Calculations on trigonal ZrPt₂S₃Se₃ [No. 156] with vdW-DF-C09 yield a density of states within about 0.2 eV of the Fermi energy of 0.093 states/eV per atom.
Calculations on tetragonal V₄GaPb [No. 123] (at the lattice parameters of V₄GaGe) with DFT (PBEsol) yield a density of states within about 0.2 eV of the Fermi energy of 0.680 states/eV per atom.
With GAM, we obtain for tetragonal IrNi₃Cu₄ [No. 139] (at 15 GPa) a density of states within about 0.2 eV of the Fermi energy of 1.205 states/eV per atom, a spin polarization P close to the Fermi level of -64.33 % and a maximum local spin moment of 0.552 μB.
Calculations on monoclinic RuSe₄ [No. 12] (+3% (001) biaxial strain) with OFR2 yield a density of states within about 0.2 eV of the Fermi energy of 0.294 states/eV per atom.
With DFT (PBEsol), we obtain for hexagonal Mg₄IrAuIn₂ [No. 187] a density of states within about 0.2 eV of the Fermi energy of 0.362 states/eV per atom, an arithmetic mean of the Voigt and Reuss shear moduli of 30.72 GPa, an E_VRH of 81.89 GPa, a C11 of 144.4 GPa, a C12 of 97.15 GPa and a C13 of 37.13 GPa.
Calculations on Na6CdSn2 [C2/m] (-1% biaxial strain in the (100) plane) with r2SCAN meta-GGA yield a density of states within about 0.2 eV of the Fermi energy of 0.086 states/eV per atom, a strain energy of 1.062 meV per atom and an average in-plane normal stress (+ tensile, − compressive) of -0.483 GPa.
Calculations on Pt2In3 [P-3m1] (-1.5% uniaxial strain along [0001]) with vdW-DF-cx yield a density of states within about 0.2 eV of the Fermi energy of 0.257 states/eV per atom, a strain energy of 1.618 meV per atom and a uniaxial normal stress (compression negative) of -1.944 GPa.
Calculations on rhombohedral K₂FeRuO₆ [No. 160] (under uniaxial strain of -1% in the [0001] direction) with r2SCAN meta-GGA yield a density of states within about 0.2 eV of the Fermi energy of 0.161 states/eV per atom, a spin polarization P close to the Fermi level of 14.77 %, a maximum local spin moment of 1.709 μB, a strain energy of 0.463 meV per atom and a uniaxial normal stress (compression negative) of -0.737 GPa.